First-principles data

Q: What does optB88-vdW give for a neutral vacant W site in MoWS₃Se (space group Imm2, No. 44) (24 atoms per supercell, pure elements as reference) (remark: doubtful: it includes the strain energy of another functional's geometry)?
A: The defect formation energy is 4.77 eV.

Q: What does DFT-PBEsol give for a neutral Te-on-Hg antisite (site 2 of 2) in Hg₂Cd₃Te₅ (space group Cm, No. 8) (30 atoms per supercell, pure elements as reference)?
A: The defect formation energy is 1.58 eV.